DFT results

Compound; Symmetry; Case; Functional; Result
Cd6TiO8; Fm-3m, no. 225; under 2 GPa pressure; DFT-HSE06; volume 13.3 Å³ per atom
C11H12FIN4O3; P1; at 1 GPa; HSE12s+SOC; calculated band gap 3.77 eV
SeF6; Im-3m, no. 229; under 6 GPa pressure; r2SCAN+D3(BJ); mean electron mass 0.72 electron masses
UCoAl; P-62m, no. 189; under biaxial strain of +0.75% in the (0001) plane; DFT-PBEsol; "spin polarisation near the Fermi level 50.61 %; mean in-plane stress, positive in tension 1.242 GPa"
Fe6InGe; P4/mmm, no. 123; under +4.5% shear between [110] and [001]; PBEsol+DMFT; "largest lasting moment of a d shell in the paramagnet 1.925 μB; largest instantaneous moment of a d shell 2.376 μB"
NaBiS2; Cmmm, no. 65; -; LAK; hole mass (harmonic mean over directions) 0.973 m_e
Li2MnCl4; I-4, no. 82; -; DFT-r2SCAN; net moment 0.71 μB per atom
Sr6SnSiNF; F-43m, no. 216; -; DFT-HSE06; "elastic constant C44 34.25 GPa; Poisson's ratio (Hill average) 0.175; longitudinal speed of sound in a polycrystal 4.521 km/s; transverse speed of sound in a polycrystal 2.838 km/s; elastic Debye temperature 307.9 K"